First-principles data

According to scalar-relativistic Hartree-Fock, the nickel–niobium neutral-atom pair in isolation (most stable electronic state found, E = 0 for the dissociated atoms) (remark: not checked against measurements) has a two-body interaction energy at 2 Å separation of 2.931 eV. At the scalar-relativistic LDA level, the helium–niobium neutral-atom pair in isolation (most stable electronic state found, E = 0 for the dissociated atoms) (remark: not checked against measurements) shows a two-body interaction energy at 0.3 Å separation of 742.6 eV, a two-body interaction energy at 0.35 Å separation of 532.4 eV, a two-body interaction energy at 0.4 Å separation of 387.5 eV, a two-body interaction energy at 0.45 Å separation of 284.7 eV, a two-body interaction energy at 0.5 Å separation of 211.4 eV and a two-body interaction energy at 0.6 Å separation of 121.1 eV. According to scalar-relativistic ωB97M-V, the neon–cesium neutral-atom pair in isolation (most stable electronic state found, E = 0 for the dissociated atoms) (remark: not checked against measurements) has a two-body interaction energy at 0.2 Å separation of 9725.3 eV, a two-body interaction energy at 0.25 Å separation of 5994.3 eV, a two-body interaction energy at 0.3 Å separation of 3982.8 eV, a two-body interaction energy at 0.4 Å separation of 1976.9 eV, a two-body interaction energy at 0.45 Å separation of 1430.5 eV and a two-body interaction energy at 0.5 Å separation of 1059.2 eV. At the scalar-relativistic MP2 level, the neon–gallium neutral-atom pair in isolation (most stable electronic state found, E = 0 for the dissociated atoms) (remark: not checked against measurements) shows a two-body interaction energy at 1.1 Å separation of 29.77 eV, a two-body interaction energy at 1.2 Å separation of 18.51 eV, a two-body interaction energy at 1.3 Å separation of 11.79 eV, a two-body interaction energy at 1.4 Å separation of 7.713 eV, a two-body interaction energy at 1.5 Å separation of 5.183 eV and a two-body interaction energy at 1.6 Å separation of 3.569 eV. At the scalar-relativistic ωB97M-V level, the palladium–lead neutral-atom pair in isolation (most stable electronic state found, E = 0 for the dissociated atoms) (remark: not checked against measurements) shows a two-body interaction energy at 0.4 Å separation of 8363.2 eV, a two-body interaction energy at 0.45 Å separation of 5844.6 eV, a two-body interaction energy at 0.5 Å separation of 4219.6 eV, a two-body interaction energy at 0.6 Å separation of 2359.4 eV, a two-body interaction energy at 0.7 Å separation of 1366.7 eV and a two-body interaction energy at 0.8 Å separation of 810.8 eV. According to scalar-relativistic MP2, an isolated pair of neutral Be and Xe atoms (lowest electronic state found, relative to the separate atoms) (remark: not checked against measurements) has a two-body interaction energy at 0.125 Å separation of 9845.5 eV, a two-body interaction energy at 0.15 Å separation of 7196.6 eV, a two-body interaction energy at 0.2 Å separation of 4243.2 eV, a two-body interaction energy at 0.25 Å separation of 2671.3 eV, a two-body interaction energy at 0.3 Å separation of 1769.4 eV and a two-body interaction energy at 0.35 Å separation of 1232.4 eV. According to scalar-relativistic CCSD(T), the chlorine–gallium neutral-atom pair in isolation (most stable electronic state found, E = 0 for the dissociated atoms) (remark: not checked against measurements) has a two-body interaction energy at 1.1 Å separation of 50.58 eV, a two-body interaction energy at 1.2 Å separation of 31.97 eV, a two-body interaction energy at 1.3 Å separation of 19.23 eV, a two-body interaction energy at 1.4 Å separation of 10.59 eV, a two-body interaction energy at 1.5 Å separation of 4.824 eV and a two-body interaction energy at 1.6 Å separation of 1.035 eV. At the scalar-relativistic ωB97M-V level, the lithium–copper neutral-atom pair in isolation (most stable electronic state found, E = 0 for the dissociated atoms) (remark: not checked against measurements) shows a two-body interaction energy at 0.7 Å separation of 64.16 eV, a two-body interaction energy at 0.8 Å separation of 37.77 eV, a two-body interaction energy at 0.9 Å separation of 22.62 eV, a two-body interaction energy at 1 Å separation of 13.82 eV, a two-body interaction energy at 1.1 Å separation of 8.556 eV and a two-body interaction energy at 1.2 Å separation of 5.258 eV.